{"compound": "N on O's site near the interface of amorphous Al2O3 on amorphous In3GaZn2O8", "system": "2.4 Å into the amorphous In3GaZn2O8 from interface 1, at a site bonded to 2 Ga + 1 Zn", "method": "hybrid DFT (HSE06)", "remark": "one site in one model; the glass itself may hold the carrier; this method missed its lab check", "thermodynamic transition level ε(0/-1) relative to the valence band maximum of amorphous In3GaZn2O8 [eV]": 2.14, "energy from the 0/-1 transition level up to the amorphous In3GaZn2O8 CBM [eV]": 0.12, "thermodynamic transition level ε(0/-1) relative to the valence band maximum of amorphous Al2O3 [eV]": 1.98, "energy from the 0/-1 transition level up to the amorphous Al2O3 CBM [eV]": 3.45}